Calculated properties

We ran PBE+D3(BJ) on AlLaTe3 (P3m1, trigonal) (remark: without LO-TO splitting) and found that its highest optical phonon frequency at Γ is 352 cm-1.